Computed values

P substituting for Si at the Σ11 (113)[1-10] symmetric tilt grain boundary in fluorite CoSi2, 2.13 solutes per nm² of boundary
functional: DFT (r2SCAN)
minimum P–Co separation: 2.17 Å
minimum P–Si separation: 2.18 Å
extra boundary-normal displacement of the grains compared with the clean boundary (positive = expansion): -0.02 Å